Simulation summary

With DFT (r2SCAN), we obtain for Ti5PtSb3 [P63/mcm, hexagonal] a PDOS(EF) of titanium 3d orbitals per eV per atom of Ti of 0.87, a PDOS(EF) of platinum 5d orbitals per eV per atom of Pt of 0.25, a PDOS(EF) of antimony 5s orbitals per eV per atom of Sb of 0.012 and a PDOS(EF) of antimony 5p orbitals per eV per atom of Sb of 0.088.